Calculated properties

| Formula | Case | Theory | Remark | net per-cycle Ru growth at 100 °C [atoms/nm²] | net per-cycle Ru growth at 200 °C [atoms/nm²] |
|---|---|---|---|---|---|
| thermal Ru ALD on Ru(10-15) using Ru(C6H6)(chd) followed by H2 | doses: 10 Pa for 2 s then 100 Pa for 10 s, with 5 s purges, chd: 1,3-cyclohexadiene | a mean-field microkinetic model on optB88-vdW//rev-vdW-DF2 (worse than guessing on published processes) | this model missed its lab check; every site acts as a step edge in the model; the precursor already loosens a ligand as it lands; the model has no sink for the precursor's carbon, so any that stays limits growth; no growth of Ru, with solid C favoured; that may be false, as this functional puts deposition too far uphill | 0.00 | 0.00 |